Calculated properties

Within LDA, cubic Y$_{2}$CuGa in Fm-3m, #225 (remark: without LO-TO splitting) is found to have a maximum zone-center phonon frequency (no LO-TO splitting) of 168 1/cm.